DFT results

LAK on r2SCAN geometries gives a Zn atom (bonded to 5 O; 3.94 Å from the defect) at an O vacancy (charge 0; the missing O was bonded to 2 In and 1 Zn; nearest metals In at 1.8 Å, In at 1.8 Å, Zn at 2.9 Å, Zn at 3.4 Å and Ga at 3.6 Å) in amorphous InGaZnO4 (remark: such values missed their lab check; a learned potential made the glass) a QCC C_Q for Zn-67 of -18.7 MHz. scalar-relativistic r2SCAN gives a neutral N atom interacting with a neutral Sc atom in vacuum (most stable electronic state found, E = 0 for the dissociated atoms) (remark: not checked against measurements) a two-body interaction energy at 0.35 Å separation of 942.3 eV, a two-body interaction energy at 0.4 Å separation of 683.2 eV, a two-body interaction energy at 0.45 Å separation of 510.7 eV, a two-body interaction energy at 0.6 Å separation of 215.4 eV, a two-body interaction energy at 0.7 Å separation of 118.4 eV and a two-body interaction energy at 0.8 Å separation of 64.71 eV. r2SCAN-D4/SMD//B3LYP-D4 predicts that the aqueous cleavage of the Si-O bond of Si(OH)2-O in the ring Si(OH)2O(Si(OH)2O)2 (a cluster model of strained SiO2) by water (model with 3 extra explicit waters, reacting associatively in pure water) (remark: this method missed its lab check) has a ΔGRC relative to isolated reactants (T = 25 °C) of -10.0 kJ/mol, a Gibbs free energy change for forming the intermediate adduct from the separated reactants at 25 °C of 60.2 kJ/mol, a free energy of the second transition state (Si–O bond breaking and hydrogen transfer) with respect to the isolated reactants at 25 °C of 68.7 kJ/mol and a free energy of the product complex with respect to the isolated reactants at 25 °C of -2.4 kJ/mol. r2SCAN on r2SCAN+rVV10 geometries gives a surface Si atom (bonded to 3 Si, and to C of the adsorbate; level with the adsorbate-free surface's top heavy atom) beside reacted CF2 (turned into CHF2 (with H from the slab, on Si)) on H–Si(110) (one Si–H bond per top-layer atom) (θ = 0.80 nm⁻²) (remark: other products may be lower) a ground-state partial charge on Si from Bader analysis of 0.56 e and a Bader charge on Si in the core-hole state, including the charge of the hole of -0.81 e. DFT-r2SCAN gives S at the coincidence interface of Rh(111) with β-Si3N4(0001) (one solute atom per 1.56 nm², matched at 25:3 surface cells, rotated by 30°, Si3N4 strained by 2% and 2%) (remark: not checked against measurements; an idealized interface, with no sites tried inside the Si3N4; the host has moments that may be an artifact; includes a transfer of charge that parted faces wouldn't have) a fracture-surface segregation energy of a solute from a substitutional site in bulk Rh to the Si3N4 fracture surface, negative if bound of -1.33 eV. LAK on r2SCAN geometries predicts that a Zn atom (bonded to 5 O; 3.19 Å from the defect) at interstitial H (charge -1; as H on metal; nearest metals Ga at 1.6 Å, Zn at 1.9 Å, Ga at 2.5 Å, Zn at 3.2 Å and Zn at 3.5 Å) in amorphous oxide with a metal composition of In:Ga:Zn = 1:3:6 (remark: such values missed their lab check; a learned potential made the glass; usually not the lowest form at this charge) has a QCC C_Q for Zn-67 of -15.8 MHz. r2SCAN+rVV10 predicts that the reaction HfCl4 → HfCl3* + Cl* at a full inhibitor layer of butylamine (bound by BuNH2 → C4H10N* + ½ H2; 6.1 per nm²) on Cu(111) (clean surface) (1.48 nm² supercell) (remark: not checked against measurements; a product has no bond to the surface, and might desorb; includes a rearrangement of the surface; the inhibitors move aside, over an unknown barrier) has a ΔE, separated reactants → adsorbed products of -1.05 eV. rev-vdW-DF2 predicts that the reaction AlH(CH3)2I* → AlH(CH3)I* + CH3* on Al-terminated θ-CuAl2(001) has an aluminum-carbon distance in the activated complex (bond being broken) of 2.18 Å, an absolute value of the transition-state imaginary frequency, frozen slab of 48 cm⁻¹, a net charge on the adsorbate at the saddle point (Bader partitioning) of -1.14 e and a zero-point energy contribution to the forward activation barrier of -0.01 eV. rev-vdW-DF2 gives the elementary step cyclo[C(CH(CH3)2)CH2CH2CH(CH3)CHCH]* -> cyclo[C(CH(CH3)2)CH2CH2C(CH3)CHCH]* + H* on the Ru(0001) surface (remark: not checked against measurements) a reaction energy at infinite separation of the adsorbed species of -0.14 eV. DFT-r2SCAN gives the Os-rich 1/2[1 -1 1](1 1 1) APB in CsCl-type OsAl a r_max of the interstitial voids (to the nearest nucleus) of 1.74 Å. transition-state theory on optB88-vdW//r2SCAN+rVV10 gives the reaction MoCl5 → MoCl4* + Cl* at a full inhibitor layer of 3-hexyne (bound by hexyne → C6H9* + ½ H2; 3.0 per nm²), less one molecule per cell, on bare Pt(111) (1.67 nm² cell, gas at 10 Pa) (remark: not checked against measurements; an unconfirmed saddle; with estimated vibrations) an activation energy for reaction out of the adsorbed state from the Arrhenius equation at 400 °C of 0.80 eV, a common logarithm of the forward reaction rate coefficient (per second, from the adsorbed state) at 400 °C of 7.2, a decadic logarithm of the reverse reaction rate constant, k in s⁻¹, at 400 °C of 10.1 and a log10 of the forward turnover frequency in s⁻¹ at 400 °C, neglecting the reverse reaction of 4.1. B3LYP-D4/C-PCM with no outer waters gives [As(C2O4)(OH)4]- in aqueous media (octahedral, singlet, ligand bound by 2 carboxyl O; ligand, in any protonation state: oxalate) a highest normal-mode frequency (harmonic) of 3770 cm⁻¹. HSE06 + one-dimensional multiphonon theory gives As at the O position (As(O)) in beta-Ga2O3 (3-coordinate O site, mean O–Ga bond length 1.91 Å, spin-only moments 1 μB (charge 0) and 0 μB (charge -1)) (remark: one charge is never the lowest (negative U); such values missed their lab check badly, and real capture can be far faster) a σn (direct multiphonon, 300 K, q = 0) of 2.1e-15 cm², a σn (direct multiphonon, 150 K, q = 0) of 2.8e-15 cm², a σn (direct multiphonon, 450 K, q = 0) of 1.7e-15 cm², an electron trapping coefficient at 300 K via direct multiphonon emission, trap charge state 0 prior to capture of 4.7e-08 cm³/s and an activation energy of the electron capture cross-section near 300 K, charge state 0 of -0.01 eV. transition-state theory on ωB97M-V//r2SCAN+rVV10 predicts that MoO2Cl2 adsorbed on a full inhibitor layer of pivalic acid (bound by tBuCOOH + OH* → C5H9O2* + H2O; 2.8 per nm²) on a-SiO2 (4.1 OH/nm²) (at a gas pressure of 10 Pa, in a 1.45 nm² simulation cell) (remark: not checked against measurements; one patch of a glass that a learned potential made; the slab has a lower form; with estimated vibrations) has a common logarithm of the fraction of sites occupied by the intact molecule at equilibrium at 400 °C, disregarding reactions of -8.4. ωB97M-V//ωB97X-D3(BJ) gives the gas-phase dissociative ionization e⁻ + IrCp(NH3) → Ir(NH3) + Cp⁺ + 2 e⁻ (remark: not checked against measurements) a thermodynamic threshold energy at 0 K of 11.81 eV. LAK on r2SCAN geometries predicts that a Ga atom (bonded to 4 O; 2.66 Å from the defect) at an O vacancy (charge +2; the missing O was bonded to 1 Ga and 3 Zn; nearest metals Zn at 2.3 Å, Zn at 2.4 Å, Ga at 2.7 Å, Zn at 2.7 Å and Zn at 3.2 Å) in amorphous gallium zinc oxide with an atomic Ga:Zn ratio of 1:5 (remark: such values missed their lab check; a learned potential made the glass) has a nuclear quadrupole coupling constant C_Q of ⁷¹Ga of 22.4 MHz.